1. bare monoclinic ZrO2(001), surface Zr atom (bonded to 5 O, and to S of the adsorbate; 0.8 Å below the adsorbate-free surface's top heavy atom) beside reacted EtSH (split into C2H5S (on Zr) and H (on O)), coverage 0.93 per nm²: r2SCAN on r2SCAN+rVV10 geometries (remark: the surface is metastable, as it has a lower form; other products may be lower) ground-state QTAIM charge of Zr 2.58 e, Zr Bader charge (core-hole state, incl. hole charge) 2.57 e